1. fluorinated monoclinic HfO2(-111), with 18.3 F per nm², N atom (bonded to 2 C and Hf; one of 2 alike) of intact adsorbed Hf(NMe2)4, coverage 0.76 per nm²: PBEsol ΔSCF on r2SCAN+rVV10 geometries (remark: not checked against measurements; the surface is metastable, as it has a lower form; a bond of the surface opens) core-level N 1s binding-energy shift (relative to N bonded to 2 C and Hf in gaseous Hf(NMe2)4) 1.71 eV
2. Si3N4 on GaN(1-100), N atom (bonded to 4 Ga at 1.95 to 2.00 Å; 1.6 Å into the GaN from the interface) in a stack: PBEsol ΔSCF on HSE06 geometries (remark: atoms' shifts narrowly missed their lab check; one small model of the interface) core-level N 1s binding-energy shift (relative to the mean line inside the GaN) -0.04 eV, initial-state part of the N 1s shift (relative to the mean line inside the GaN) 0.01 eV, final-state (screening) part of the N 1s shift (relative to the mean line inside the GaN) -0.05 eV